First-principles data

Task: estimate the DFT-PBEsol result for Zn7CuO8 (space group P4/mmm) (ε_biax = -1% in the (110) plane).
Answer: density of states within about 0.4 eV of the Fermi energy 0.131 states/eV per atom, spin polarization near the Fermi level -11.12 %, largest atomic spin magnetic moment 0.285 μB, E_strain 1.712 meV per atom and mean biaxial stress (tension positive) -2.871 GPa

Task: estimate the WC result for FeGe2 (space group P4/mmm) (nonmagnetic calculation).
Answer: density of states within about 0.4 eV of the Fermi energy 0.580 states/eV per atom

Task: estimate the r2SCAN+SOC result for La2BiTe (space group Cmme) (ε_biax = +1.5% in the (001) plane).
Answer: density of states within about 0.4 eV of the Fermi energy 0.533 states/eV per atom

Q: What does DFT-HSE06 give for Sc3ZrRu4 (space group C2/m)?
A: The density of states within about 0.4 eV of the Fermi energy is 0.463 states/eV per atom.

Q: What does DFT-PBEsol give for Ni2AuCuIn8 (space group P422) (sheared by +2.25% between the [001] and [110] axes)?
A: The density of states within about 0.4 eV of the Fermi energy is 0.421 states/eV per atom, the E_strain is 0.561 meV per atom and the shearing stress is 0.398 GPa.

Q: What does DFT-r2SCAN give for Au2SnSb (space group R-3m) (remark: doubtful: the k-mesh, or the interpolation on it, may be too coarse)?
A: The density of states within about 0.4 eV of the Fermi energy is 0.399 states/eV per atom.

Task: estimate the TM result for LaMn3O4 (space group Pm-3n).
Answer: density of states within about 0.4 eV of the Fermi energy 0.475 states/eV per atom, spin polarization near the Fermi level -4.51 % and largest atomic spin magnetic moment 3.517 μB

Q: What does TASK give for NiZn13 (space group C2/m)?
A: The density of states within about 0.4 eV of the Fermi energy is 0.201 states/eV per atom.